Formula; Space group; Method; Remark; Result
MoSTe/Bi2Te2S van der Waals heterostructure; -; r2SCAN+rVV10 with HSE06 band edges; unreliable, as it has next to no gap; electron barrier from the lower sheet into the upper 1.41 eV
hexagonal AlN (10-10)/orthorhombic Li2PdO2 (001), lattice match 2; -; r2SCAN+rVV10; -; "work of separation 2.15 J/m²; shortest distance across 1.82 Å; interface dipole 2.42 eV"
fcc Cu (111)/orthorhombic MgSiN2 (100); -; r2SCAN+rVV10 with HSE06 band edges; this method failed a lab check: a barrier's change between two metals on one substrate; "electron barrier 3.16 eV; hole barrier 2.42 eV"
fcc Pt (111)/tetragonal TiH2 (101); -; r2SCAN+rVV10; -; "work of separation 3.57 J/m²; shortest distance across 1.79 Å; contact potential 1.73 eV"
InGa2N3; Cmc2_1, no. 36; DFT (r2SCAN); -; formation energy -0.46 eV per atom
tetragonal NbTe4 (100)/monoclinic HfO2 (11-1); -; r2SCAN+rVV10; -; "shortest distance across 3.11 Å; interface dipole -0.568 eV"
tetragonal CdZnTe2 (100) [zincblende (110)]/cubic CdTe (110); -; r2SCAN+rVV10; -; "work of separation 0.784 J/m²; shortest distance across 2.65 Å; interface dipole 0.0906 eV"
monoclinic In6S7 (001)/trigonal GeO2 (01-11) interface, lattice match 2; -; r2SCAN+rVV10 with HSE06 band edges; -; "valence offset (film less substrate) 4.14 eV; conduction offset (film less substrate) -0.588 eV"
BaSi3/amorphous HfO2; -; DFT (r2SCAN); a learned potential made the glass; "work function of the parted electrode 2.32 eV; unrelaxed work of separation 1.61 J/m²"
antifluorite Rh2P (110)/monoclinic Cu2SnS3 (010); -; r2SCAN+rVV10; -; "shortest distance across 2.32 Å; interface dipole 0.0448 eV"
tetragonal InGaAs2 (001) [zincblende (100)]/anti-PbCl2-type Cs2S (001) interface; -; r2SCAN+rVV10 with HSE06 band edges; -; "valence offset (film less substrate) 0.657 eV; conduction offset (film less substrate) -2.00 eV"
TaN (11-20) (P-6m2)/rhombohedral ZnGeO3 (0001); -; r2SCAN+rVV10; this method failed a lab check: work of separation; work of separation 1.85 J/m²